{"formula": "Rb₂Sr₂TiNb₂O₁₀", "sg": "No. 37", "xc": "DFT (r2SCAN)", "magnetic moment [μB per atom]": 0.00}
{"formula": "Sn₂TaF₉", "sg": "No. 198", "xc": "r²SCAN+rVV10", "magnetic moment [μB per atom]": 0.00}
{"formula": "Tl₂Sr(SeO₄)₂", "sg": "No. 166", "xc": "r²SCAN+rVV10", "magnetic moment [μB per atom]": 0.00}
{"formula": "titanium disulphide", "sg": "No. 166", "xc": "r²SCAN+rVV10", "magnetic moment [μB per atom]": 0.00}
{"formula": "HgBeTe2", "sg": "I-42d", "xc": "r²SCAN+rVV10", "magnetic moment [μB per atom]": 0.00}
{"formula": "CoIr₄Zn₂SiB₂", "sg": "No. 127", "xc": "DFT (r2SCAN)", "remark": "the magnetic order is undecided", "magnetic moment [μB per atom]": 0.00}
{"formula": "Sc₅Nb₆N₁₂", "sg": "No. 166", "xc": "DFT (r2SCAN)", "remark": "the magnetic order is undecided", "magnetic moment [μB per atom]": 0.03}
{"formula": "HgZr3N2", "sg": "P-6m2", "xc": "DFT (r2SCAN)", "magnetic moment [μB per atom]": 0.00}
{"formula": "U4Hf5P10", "sg": "C2/m", "xc": "DFT (r2SCAN)", "magnetic moment [μB per atom]": 0.00}
{"formula": "Ba2Ge5N8", "sg": "Pmn21", "xc": "r²SCAN+rVV10", "magnetic moment [μB per atom]": 0.00}
{"formula": "Y₃Sb", "sg": "No. 86", "xc": "DFT-PBEsol", "magnetic moment [μB per atom]": 0.00}
{"formula": "ZnZr₄N₅", "sg": "No. 10", "xc": "DFT (r2SCAN)", "magnetic moment [μB per atom]": 0.00}
{"formula": "MgIr₂PtGe₂", "sg": "No. 62", "xc": "DFT (r2SCAN)", "magnetic moment [μB per atom]": 0.00}
{"formula": "K2CdO2", "sg": "P21/c", "xc": "DFT (r2SCAN)", "magnetic moment [μB per atom]": 0.00}
{"formula": "Ac₂SnO", "sg": "No. 63", "xc": "DFT (r2SCAN)", "magnetic moment [μB per atom]": 0.00}
{"formula": "LaFe₄Au₃O₁₂", "sg": "No. 204", "xc": "r²SCAN+U", "magnetic moment [μB per atom]": 0.00}